Computed values

ordered In0.8Ga0.2P0.2As0.8 (Imm2), -2.4% strain along [010], no Poisson relaxation
functional: r²SCAN+SOC
total energy per atom referenced to zero strain: 5.628 meV per atom
applied uniaxial stress (σ > 0 for tension): -2.863 GPa

SrMg2N2 (P-3m1), +2% biaxial strain in the (0001) plane, other dimensions held
functional: r²SCAN
total energy per atom referenced to zero strain: 8.494 meV per atom
average of the two in-plane principal stresses (tension taken as positive): 4.655 GPa

lithium zinc phosphate (I-4), +1% uniaxial strain parallel to [100]
functional: optB88-vdW+U
total energy per atom referenced to zero strain: 0.142 meV per atom
applied uniaxial stress (σ > 0 for tension): 0.587 GPa

ordered GaSe0.5S0.5 (P3m1), +1.5% uniaxial strain parallel to [1-100]
functional: r²SCAN+D4
total energy per atom referenced to zero strain: 1.636 meV per atom
applied uniaxial stress (σ > 0 for tension): 1.502 GPa